Relaxed structures from a DFT study of S on Ge's site at the Lomer edge dislocation in Ge (Fd-3m)

They can include metastable forms and reference structures, such as a clean host or a free molecule. Learned potentials proposed many of the starting structures, and made any amorphous part.

The defect in the dipole's cell (Ge559S), relaxed in r2SCAN:
560
Lattice="19.962 -20.1924 -2.0262 19.9653 20.1924 1.9898 0 0 16.0607" pbc="T T T"
Ge 32.667 -6.256 -0.084
Ge 34.852 -4.898 -0.077
Ge 20.066 -18.028 -0.016
Ge 22.165 -16.587 -0.019
Ge 18.198 -16.528 -0.007
Ge 20.486 -12.272 -0.017
Ge 24.492 -12.277 -0.022
Ge 16.583 -12.216 -0.014
Ge 12.654 -12.096 -0.013
Ge 26.556 -10.858 -0.021
Ge 14.657 -10.771 -0.013
Ge 18.553 -10.797 -0.015
Ge 22.491 -10.824 -0.02
Ge 8.647 -6.777 -0.008
Ge 12.635 -6.777 -0.011
Ge 16.504 -6.616 -0.013
Ge 20.367 -6.5 -0.017
Ge 24.377 -6.475 -0.014
Ge 28.462 -6.367 -0.02
Ge 10.641 -5.476 -0.01
Ge 6.786 -5.267 -0.008
Ge 14.497 -5.268 -0.011
Ge 18.334 -5.06 -0.016
Ge 22.299 -5.038 -0.017
Ge 26.331 -4.978 -0.007
Ge 30.47 -4.841 -0.024
Ge 9.402 -1.311 -0.009
Ge 11.892 -1.312 -0.01
Ge 5.652 -0.818 -0.003
Ge 15.642 -0.819 -0.014
Ge 1.633 -0.736 0
Ge 19.667 -0.744 -0.016
Ge 23.701 -0.694 -0.013
Ge 37.535 -0.668 -0.037
Ge 27.825 -0.562 0.001
Ge 30.61 -3.18 1.927
Ge 33.033 -1.916 1.925
Ge 19.694 -19.439 1.989
Ge 22.338 -15.155 1.989
Ge 18.369 -15.12 1.998
Ge 20.401 -13.691 1.994
Ge 24.425 -13.739 1.987
Ge 16.518 -13.585 1.995
Ge 10.641 -9.435 1.998
Ge 14.653 -9.433 1.995
Ge 18.548 -9.404 1.993
Ge 22.483 -9.377 1.99
Ge 26.546 -9.359 1.99
Ge 30.605 -9.319 1.973
Ge 8.631 -8.108 2
Ge 12.651 -8.108 1.997
Ge 16.576 -7.986 1.995
Ge 20.473 -7.925 1.991
Ge 24.478 -7.932 1.993
Ge 28.553 -7.848 1.997
Ge 10.644 -4.175 1.998
Ge 6.874 -3.906 1.999
Ge 14.415 -3.907 1.997
Ge 18.159 -3.642 1.991
Ge 22.133 -3.602 1.989
Ge 26.24 -3.498 1.988
Ge 34.966 -3.483 1.966
Ge 8.874 -2.598 1.998
Ge 12.416 -2.6 1.998
Ge 5.201 -2.217 2.002
Ge 16.088 -2.217 1.993
Ge 20.032 -2.153 1.991
Ge 24.047 -2.113 1.991
Ge 37.167 -2.097 1.963
Ge 28.216 -1.98 1.995
Ge 8.282 1.975 2.002
Ge 13.013 1.975 1.995
Ge 4.119 2.117 2.007
Ge 17.178 2.118 1.991
Ge 21.199 2.16 1.991
Ge 25.155 2.217 1.988
Ge 36.108 2.246 1.984
Ge 28.85 2.567 1.963
Ge 32.396 2.586 1.966
Ge 10.646 3.246 1.999
Ge 6.312 3.5 2.002
Ge 14.982 3.502 1.995
Ge 19.094 3.607 1.992
Ge 23.08 3.64 1.988
Ge 26.85 3.884 1.973
Ge 34.396 3.899 1.978
Ge 30.617 4.154 1.971
Ge 8.618 7.83 2
Ge 12.672 7.837 1.996
Ge 16.753 7.93 1.994
Ge 20.767 7.922 1.989
Ge 24.672 7.973 1.982
Ge 28.597 8.096 1.981
Ge 10.64 9.34 2
Ge 14.683 9.356 1.995
Ge 18.757 9.376 1.992
Ge 22.7 9.396 1.985
Ge 26.595 9.421 1.983
Ge 30.608 9.422 1.979
Ge 24.741 13.58 1.984
Ge 20.869 13.701 1.99
Ge 16.833 13.757 1.989
Ge 22.91 15.136 1.985
Ge 18.937 15.169 1.984
Ge 20.054 -18.034 3.997
Ge 22.157 -16.591 3.994
Ge 18.179 -16.545 3.996
Ge 20.49 -12.266 3.999
Ge 24.495 -12.274 3.995
Ge 16.581 -12.215 4.001
Ge 12.651 -12.1 4.003
Ge 26.561 -10.852 3.997
Ge 14.653 -10.774 4.002
Ge 18.553 -10.797 4.001
Ge 22.494 -10.821 3.998
Ge 8.647 -6.777 4.007
Ge 12.638 -6.776 4.003
Ge 16.511 -6.613 4.002
Ge 20.382 -6.495 3.997
Ge 24.413 -6.455 3.993
Ge 28.552 -6.301 3.983
Ge 32.663 -6.285 3.979
Ge 10.642 -5.476 4.005
Ge 6.785 -5.267 4.007
Ge 14.501 -5.268 4.004
Ge 18.344 -5.06 3.998
Ge 22.321 -5.037 3.996
Ge 26.386 -4.961 3.993
Ge 34.827 -4.941 3.976
Ge 30.607 -4.761 3.952
Ge 9.399 -1.311 4.006
Ge 11.89 -1.311 4.005
Ge 5.643 -0.821 4.011
Ge 15.646 -0.819 4
Ge 1.615 -0.743 4.012
Ge 19.675 -0.744 3.999
Ge 23.716 -0.693 3.998
Ge 37.506 -0.688 3.977
Ge 27.825 -0.554 3.996
Ge 33.406 -0.55 3.974
Ge 7.87 0.558 4.009
Ge 13.42 0.559 4.002
Ge 3.77 0.697 4.013
Ge 17.52 0.699 3.999
Ge 21.56 0.749 3.997
Ge 25.595 0.819 3.994
Ge 35.637 0.836 3.978
Ge 29.375 1.301 3.986
Ge 31.87 1.311 3.983
Ge 10.648 4.783 4.006
Ge 6.44 4.962 4.01
Ge 14.853 4.966 4.002
Ge 18.917 5.042 3.999
Ge 22.898 5.058 3.995
Ge 26.754 5.249 3.984
Ge 34.472 5.262 3.983
Ge 30.61 5.458 3.98
Ge 8.595 6.314 4.009
Ge 12.696 6.319 4.005
Ge 16.825 6.463 4.002
Ge 20.86 6.495 3.997
Ge 24.743 6.599 3.988
Ge 28.615 6.761 3.986
Ge 32.604 6.764 3.983
Ge 18.757 10.829 3.998
Ge 22.7 10.79 3.994
Ge 26.594 10.759 3.992
Ge 14.678 10.879 3.99
Ge 24.672 12.209 3.992
Ge 16.758 12.288 3.995
Ge 20.773 12.273 3.995
Ge 12.654 12.413 3.982
Ge 19.116 16.6 3.995
Ge 23.094 16.553 3.994
Ge 21.221 18.043 3.993
Ge 19.694 -19.44 6.004
Ge 22.336 -15.157 6
Ge 18.367 -15.123 5.998
Ge 20.399 -13.694 5.999
Ge 24.423 -13.742 5.998
Ge 16.517 -13.586 6.008
Ge 10.642 -9.435 6.012
Ge 14.655 -9.432 6.009
Ge 18.552 -9.403 6.007
Ge 22.493 -9.368 6.002
Ge 26.567 -9.338 5.997
Ge 30.61 -9.32 5.995
Ge 8.631 -8.108 6.014
Ge 12.652 -8.107 6.011
Ge 16.579 -7.985 6.008
Ge 20.479 -7.922 6.004
Ge 24.492 -7.92 6
Ge 28.581 -7.816 5.996
Ge 10.643 -4.175 6.013
Ge 6.872 -3.906 6.014
Ge 14.416 -3.906 6.011
Ge 18.162 -3.642 6.005
Ge 22.142 -3.601 6.002
Ge 26.259 -3.495 5.998
Ge 34.961 -3.489 5.991
Ge 30.613 -3.225 5.996
Ge 8.873 -2.599 6.013
Ge 12.415 -2.6 6.013
Ge 5.197 -2.219 6.018
Ge 16.091 -2.218 6.007
Ge 20.037 -2.154 6.005
Ge 24.059 -2.114 6.003
Ge 37.158 -2.104 5.987
Ge 28.231 -1.973 5.999
Ge 32.996 -1.957 5.991
Ge 8.28 1.974 6.016
Ge 13.014 1.976 6.01
Ge 4.113 2.115 6.02
Ge 17.179 2.118 6.006
Ge 21.2 2.159 6.004
Ge 25.153 2.218 6.001
Ge 36.072 2.226 5.988
Ge 28.842 2.588 5.995
Ge 32.387 2.596 5.994
Ge 10.646 3.246 6.013
Ge 6.309 3.499 6.016
Ge 14.982 3.503 6.01
Ge 19.094 3.607 6.007
Ge 23.08 3.641 6.003
Ge 26.84 3.894 5.997
Ge 34.387 3.905 5.993
Ge 30.611 4.166 5.995
Ge 8.622 7.837 6.014
Ge 12.672 7.842 6.01
Ge 16.749 7.937 6.005
Ge 20.766 7.923 6.003
Ge 24.674 7.969 5.999
Ge 28.598 8.09 5.996
Ge 10.647 9.351 6.012
Ge 14.677 9.37 6.004
Ge 18.756 9.378 6.006
Ge 22.702 9.393 6.001
Ge 26.596 9.417 5.998
Ge 30.607 9.42 5.995
Ge 24.74 13.581 5.999
Ge 16.834 13.749 6.006
Ge 20.866 13.702 6.003
Ge 22.905 15.135 6.001
Ge 18.928 15.165 6.002
Ge 20.065 -18.028 8.009
Ge 22.164 -16.589 8.006
Ge 18.197 -16.529 8.002
Ge 20.486 -12.273 8.009
Ge 24.494 -12.276 8.002
Ge 16.583 -12.216 8.015
Ge 12.654 -12.097 8.018
Ge 26.56 -10.854 7.997
Ge 14.656 -10.772 8.016
Ge 18.553 -10.798 8.013
Ge 22.491 -10.826 8.004
Ge 8.647 -6.777 8.022
Ge 12.637 -6.776 8.018
Ge 16.51 -6.614 8.016
Ge 20.382 -6.495 8.01
Ge 24.413 -6.455 8.006
Ge 28.552 -6.301 8.009
Ge 32.664 -6.286 8.008
Ge 10.642 -5.476 8.02
Ge 6.785 -5.267 8.022
Ge 14.501 -5.268 8.018
Ge 18.344 -5.06 8.013
Ge 22.321 -5.037 8.008
Ge 26.386 -4.961 8.004
Ge 34.827 -4.941 8.006
Ge 30.607 -4.761 8.04
Ge 9.399 -1.311 8.02
Ge 11.89 -1.311 8.02
Ge 5.643 -0.821 8.025
Ge 15.646 -0.82 8.014
Ge 1.615 -0.743 8.028
Ge 19.675 -0.745 8.012
Ge 23.716 -0.693 8.007
Ge 37.505 -0.689 7.996
Ge 27.825 -0.554 8.001
Ge 33.407 -0.55 8.008
Ge 7.87 0.558 8.023
Ge 13.42 0.559 8.016
Ge 3.77 0.697 8.027
Ge 17.52 0.699 8.013
Ge 21.559 0.749 8.009
Ge 25.595 0.819 8.007
Ge 35.637 0.836 7.999
Ge 29.375 1.301 8.005
Ge 31.869 1.311 8.005
Ge 10.649 4.785 8.02
Ge 6.442 4.963 8.023
Ge 14.853 4.968 8.017
Ge 18.914 5.045 8.013
Ge 22.897 5.058 8.01
Ge 26.754 5.249 8.01
Ge 34.472 5.262 8.002
Ge 30.609 5.458 8.009
Ge 8.598 6.317 8.021
Ge 12.697 6.322 8.019
Ge 16.821 6.47 8.016
Ge 20.859 6.497 8.012
Ge 24.743 6.598 8.009
Ge 28.615 6.761 8.006
Ge 32.603 6.763 8.002
Ge 18.758 10.829 8.014
Ge 22.699 10.791 8.007
Ge 26.595 10.759 8.005
Ge 14.684 10.869 8.018
Ge 24.672 12.209 8.006
Ge 16.758 12.285 8.016
Ge 20.772 12.274 8.01
Ge 12.668 12.387 8.02
Ge 19.11 16.597 8.013
Ge 23.089 16.552 8.01
Ge 21.214 18.041 8.01
Ge 19.715 -19.434 10.016
Ge 22.338 -15.156 10.015
Ge 18.367 -15.125 10.019
Ge 20.399 -13.695 10.016
Ge 24.425 -13.74 10.011
Ge 16.519 -13.586 10.023
Ge 10.642 -9.434 10.027
Ge 14.654 -9.433 10.023
Ge 18.548 -9.405 10.02
Ge 22.481 -9.379 10.011
Ge 26.545 -9.361 10.003
Ge 30.604 -9.32 10.016
Ge 8.631 -8.108 10.029
Ge 12.652 -8.108 10.025
Ge 16.577 -7.986 10.022
Ge 20.472 -7.925 10.016
Ge 24.477 -7.933 10.004
Ge 28.552 -7.849 9.995
Ge 10.644 -4.175 10.028
Ge 6.874 -3.906 10.029
Ge 14.415 -3.907 10.025
Ge 18.158 -3.642 10.019
Ge 22.133 -3.603 10.015
Ge 26.24 -3.498 10.008
Ge 34.966 -3.483 10.016
Ge 8.874 -2.598 10.028
Ge 12.416 -2.601 10.027
Ge 5.2 -2.217 10.033
Ge 16.088 -2.218 10.022
Ge 20.032 -2.154 10.019
Ge 24.046 -2.113 10.014
Ge 37.167 -2.097 10.01
Ge 28.215 -1.979 10.003
Ge 8.283 1.975 10.03
Ge 13.014 1.976 10.024
Ge 4.119 2.117 10.033
Ge 17.178 2.118 10.019
Ge 21.199 2.16 10.015
Ge 25.154 2.216 10.014
Ge 36.107 2.245 9.994
Ge 28.85 2.566 10.028
Ge 32.396 2.586 10.022
Ge 10.647 3.247 10.027
Ge 6.313 3.5 10.029
Ge 14.982 3.503 10.024
Ge 19.094 3.608 10.019
Ge 23.08 3.64 10.018
Ge 26.85 3.884 10.019
Ge 34.396 3.898 10.007
Ge 30.616 4.153 10.019
Ge 8.622 7.836 10.03
Ge 12.672 7.842 10.028
Ge 16.749 7.937 10.027
Ge 20.766 7.923 10.019
Ge 24.672 7.973 10.015
Ge 28.597 8.095 10.011
Ge 10.646 9.35 10.03
Ge 14.677 9.37 10.032
Ge 18.756 9.378 10.023
Ge 22.7 9.396 10.016
Ge 26.595 9.42 10.013
Ge 30.608 9.421 10.01
Ge 24.74 13.581 10.013
Ge 16.834 13.749 10.026
Ge 20.866 13.702 10.019
Ge 22.905 15.135 10.017
Ge 18.928 15.165 10.023
Ge 30.611 -3.178 10.063
Ge 33.034 -1.915 10.057
Ge 20.066 -18.027 12.027
Ge 22.165 -16.588 12.024
Ge 18.19 -16.537 12.027
Ge 20.486 -12.272 12.026
Ge 24.492 -12.278 12.019
Ge 16.583 -12.217 12.031
Ge 12.656 -12.097 12.033
Ge 26.556 -10.859 12.015
Ge 10.644 -10.771 12.035
Ge 14.657 -10.772 12.032
Ge 18.553 -10.798 12.029
Ge 22.491 -10.824 12.022
Ge 8.646 -6.777 12.037
Ge 12.635 -6.777 12.033
Ge 16.504 -6.616 12.03
Ge 20.367 -6.501 12.024
Ge 24.376 -6.476 12.012
Ge 28.462 -6.367 12.011
Ge 10.641 -5.476 12.035
Ge 6.786 -5.266 12.038
Ge 14.497 -5.268 12.033
Ge 18.334 -5.06 12.028
Ge 22.298 -5.039 12.022
Ge 26.33 -4.979 12.004
Ge 30.471 -4.839 12.014
Ge 9.402 -1.311 12.035
Ge 11.892 -1.312 12.035
Ge 5.652 -0.818 12.04
Ge 15.642 -0.82 12.029
Ge 1.633 -0.737 12.041
Ge 19.667 -0.745 12.026
Ge 23.7 -0.694 12.018
Ge 37.535 -0.668 12.01
Ge 27.823 -0.562 11.998
Ge 7.876 0.559 12.038
Ge 13.419 0.559 12.031
Ge 3.781 0.7 12.041
Ge 17.516 0.699 12.027
Ge 21.551 0.751 12.023
Ge 25.582 0.816 12.027
Ge 35.675 0.866 11.991
Ge 29.408 1.272 12.037
Ge 31.913 1.276 12.028
Ge 10.648 4.783 12.035
Ge 6.441 4.962 12.038
Ge 14.853 4.966 12.032
Ge 18.917 5.041 12.028
Ge 22.899 5.058 12.024
Ge 26.755 5.253 12.022
Ge 34.476 5.26 12.015
Ge 30.612 5.465 12.019
Ge 8.595 6.313 12.035
Ge 12.696 6.318 12.034
Ge 16.825 6.462 12.031
Ge 20.86 6.496 12.027
Ge 24.742 6.6 12.022
Ge 28.615 6.764 12.019
Ge 32.609 6.765 12.015
Ge 18.756 10.829 12.031
Ge 22.699 10.791 12.023
Ge 26.594 10.761 12.02
Ge 14.678 10.879 12.047
Ge 24.672 12.21 12.021
Ge 16.758 12.288 12.038
Ge 20.772 12.274 12.026
Ge 19.116 16.6 12.031
Ge 23.094 16.553 12.025
Ge 21.221 18.043 12.026
Ge 32.667 -6.256 12.07
Ge 34.852 -4.898 12.059
Ge 33.518 -0.542 12.091
Ge 12.654 12.412 12.058
Ge 19.715 -19.434 14.038
Ge 22.339 -15.156 14.032
Ge 18.367 -15.125 14.037
Ge 20.399 -13.695 14.034
Ge 24.424 -13.74 14.03
Ge 16.52 -13.586 14.04
Ge 10.642 -9.434 14.043
Ge 14.654 -9.432 14.04
Ge 18.547 -9.405 14.037
Ge 22.481 -9.377 14.031
Ge 26.539 -9.367 14.027
Ge 30.6 -9.335 14.025
Ge 8.631 -8.107 14.045
Ge 12.652 -8.107 14.041
Ge 16.576 -7.985 14.039
Ge 20.471 -7.924 14.035
Ge 24.476 -7.929 14.03
Ge 28.545 -7.861 14.026
Ge 10.646 -4.175 14.043
Ge 6.883 -3.906 14.045
Ge 14.41 -3.908 14.041
Ge 18.138 -3.645 14.036
Ge 22.079 -3.612 14.032
Ge 26.072 -3.564 14.029
S 30.028 -3.524 14.026
Ge 35.064 -3.372 14.021
Ge 8.879 -2.598 14.043
Ge 12.415 -2.6 14.043
Ge 5.216 -2.216 14.048
Ge 16.078 -2.217 14.038
Ge 20.003 -2.154 14.035
Ge 23.966 -2.11 14.033
Ge 37.253 -2.094 14.017
Ge 27.942 -2.018 14.029
Ge 33.036 -1.986 14.021
Ge 8.284 1.975 14.046
Ge 13.014 1.975 14.04
Ge 17.179 2.117 14.036
Ge 21.2 2.158 14.033
Ge 25.155 2.218 14.031
Ge 36.1 2.236 14.019
Ge 28.855 2.577 14.026
Ge 32.395 2.598 14.025
Ge 10.647 3.246 14.043
Ge 6.313 3.5 14.046
Ge 14.983 3.502 14.04
Ge 19.095 3.606 14.036
Ge 23.079 3.642 14.033
Ge 26.85 3.886 14.027
Ge 34.399 3.9 14.023
Ge 30.617 4.164 14.025
Ge 8.618 7.829 14.043
Ge 12.671 7.836 14.042
Ge 16.753 7.929 14.038
Ge 20.767 7.923 14.034
Ge 24.672 7.974 14.029
Ge 28.598 8.096 14.027
Ge 10.64 9.34 14.042
Ge 14.683 9.356 14.041
Ge 18.757 9.376 14.037
Ge 22.7 9.396 14.03
Ge 26.595 9.421 14.028
Ge 24.741 13.581 14.028
Ge 20.869 13.702 14.034
Ge 16.833 13.757 14.043
Ge 22.909 15.136 14.033
Ge 18.936 15.17 14.041
Ge 4.12 2.118 14.05
Ge 33.518 -0.542 15.952
Ge 13.419 0.559 16.048
Ge 17.516 0.7 16.044
Ge 21.551 0.752 16.043
Ge 25.584 0.816 16.035
Ge 35.675 0.867 16.047
Ge 29.408 1.272 16.015
Ge 31.913 1.277 16.022
Ge 14.854 4.965 16.047
Ge 18.918 5.041 16.044
Ge 22.899 5.058 16.041
Ge 26.755 5.253 16.032
Ge 34.477 5.26 16.031
Ge 30.612 5.466 16.031
Ge 12.695 6.316 16.05
Ge 16.825 6.461 16.047
Ge 20.86 6.495 16.042
Ge 24.743 6.6 16.035
Ge 28.615 6.765 16.034
Ge 32.609 6.765 16.031
Ge 18.759 10.828 16.045
Ge 22.699 10.792 16.038
Ge 26.594 10.761 16.036
Ge 14.693 10.858 16.048
Ge 24.672 12.21 16.036
Ge 16.761 12.286 16.046
Ge 20.772 12.274 16.041
Ge 12.668 12.362 16.05
Ge 19.175 16.606 16.044
Ge 23.118 16.554 16.04
Ge 21.259 18.048 16.04
Ge 7.876 0.559 16.055
Ge 3.781 0.701 16.059
Ge 10.648 4.782 16.051
Ge 6.44 4.961 16.054
Ge 8.594 6.312 16.052
